Calculated properties

r2SCAN predicts that InAl2GaSb3As in Pm (+2% biaxial strain in the (001) plane, other dimensions held) has an avg. NN distance rNN of 2.637 Å, a d_min(Ga–first shell) of 2.632 Å and a longest Ga bond length in the first coordination shell of 2.745 Å.